Computed values

the magnesium titanium chloride MgTiCl6 (R-3) was studied in evGW0@r2SCAN, where its calculated band gap Eg equals 4.72 eV.
CsRb4CuSb2 (R-3m) (+2.25% shear strain between [0001] and [1-100]) was studied in r2SCAN meta-GGA, where its calculated band gap Eg equals 1.23 eV.
the manganese aluminum titanium oxide MnAl2TiO6 (R3) was studied in LC-ωPBE (remark: not the ground state), where its calculated band gap Eg equals 8.84 eV.
TaNbCo5Ni intermetallic (P4/mmm) was studied in HSE06 hybrid DFT, where its calculated band gap Eg equals 0.00 eV.
Within HSE06 hybrid DFT, foordite tin niobate (-2.4% uniaxial strain along [100]) is found to have a calculated band gap Eg of 2.48 eV. When unstrained SnNb2O6 (C2/c) is measured, the optical gap is 2.3 eV (powder, diffuse reflectance).
Within DFT-LDA, the rubidium nickel chloride Rb2NiCl5 (I4mm) (remark: doubtful: the gap is so narrow that the bands may be crossed or inverted) is found to have a calculated band gap Eg of 0.10 eV.
AgAu7CuSn2 intermetallic (Cm) was studied in DFT (PBEsol), where its calculated band gap Eg equals 0.00 eV.
Na2Zn2GeSn (P-6m2) was studied in HSE06 hybrid DFT, where its calculated band gap Eg equals 0.00 eV.
Within optB88-vdW, arsenic pentaselenide (As2Se5) (C2/m) is found to have a calculated band gap Eg of 0.00 eV.
Within DFT-LDA, potassium tetrachloroplumbate(II) (K2PbCl4) (C2/m) (-0.8% biaxial strain in the (001) plane) is found to have a calculated band gap Eg of 3.19 eV.
Within HSE06 hybrid DFT, Zr5WZn2 intermetallic (I4/mmm) (-2% biaxial strain in the (110) plane) is found to have a calculated band gap Eg of 0.00 eV.
TiMoCN (P4/mmm) was studied in optB88-vdW, where its calculated band gap Eg equals 0.00 eV.
Within mTASK, the potassium vanadium chloride KVCl6 (F-43m) (+2% uniaxial strain along [111]) (remark: doubtful: the differences between the cells may be largely numerical noise or rounding) is found to have a calculated band gap Eg of 1.62 eV.
monoclinic aluminum niobate (C2/m) (+1.5% uniaxial strain along [010], other dimensions held) was studied in GW (G0W0 from HSE06), where its calculated band gap Eg equals 6.13 eV.
Within MS2, HfSn2 (Cmcm) (+4.5% shear strain between [001] and [010]) is found to have a calculated band gap Eg of 0.00 eV.
Within DFT (PBEsol), La2IrIn8 intermetallic (P4/mmm) (+2% uniaxial strain along [110], other dimensions held) is found to have a calculated band gap Eg of 0.00 eV.
Within LC-ωPBE, AsTe2 (C2/m) (remark: doubtful: the k-points may have missed a band edge, or a crossing of bands) is found to have a calculated band gap Eg of 5.69 eV.
Within MS-PBEl, TiCuB (P-3m1) (-3% biaxial strain in the (0001) plane) is found to have a calculated band gap Eg of 0.00 eV.
Within r2SCAN meta-GGA, NiNa2Mn2O6 (R3) (on the lattice of NiAg2Mn2O6) is found to have a calculated band gap Eg of 1.76 eV.
Within HSE06+D3(BJ), SiSSe (Pmm2) is found to have a calculated band gap Eg of 1.45 eV.
In4AlAs5 (Cm) (-1.5% biaxial strain in the (100) plane) was studied in BEEF-vdW (remark: doubtful: the gap is so narrow that the bands may be crossed or inverted), where its calculated band gap Eg equals 0.14 eV.
Ru8Ga intermetallic (I4/mmm) was studied in HSE06 hybrid DFT, where its calculated band gap Eg equals 0.00 eV.
Sr2CaBi2 intermetallic (Cmc2_1) was studied in HSE06 hybrid DFT, where its calculated band gap Eg equals 0.76 eV.
ZnSiO3 (R3c) was studied in HSE06 hybrid DFT, where its calculated band gap Eg equals 5.79 eV.